Simulation summary

Ba2Hf3O8 in C2/m
functional: MACE-MPA-0 (machine-learned potential)
GH: 39.96 GPa
VRH Young's modulus: 106.0 GPa
Poisson's ratio (Hill): 0.327
polycrystalline longitudinal sound velocity: 4.654 km s⁻¹
transverse wave speed cT in a polycrystalline solid: 2.360 km s⁻¹
Debye temperature from elastic constants: 308.1 K